Computed values

At the r2SCAN level, L12-ordered Au3Cu (uniaxial strain ∥ [111]: -4.5%) shows a uniaxial stress σ (positive in tension) of -5.175 GPa.
According to B3PW91, HgTe (F-43m) (uniaxial [110] strain of -1.5%, laterally clamped) has a uniaxial stress σ (positive in tension) of -0.959 GPa.
According to HSE06, zinc-blende InSb (F-43m) (+1% uniaxial strain along [110]) (remark: doubtful: the k-mesh, or the interpolation on it, may be too coarse) has a uniaxial stress σ (positive in tension) of 0.917 GPa.
At the PBEsol level, Ge3N4 (P31c) (-2.4% uniaxial strain along [11-20]) shows a uniaxial stress σ (positive in tension) of -5.612 GPa.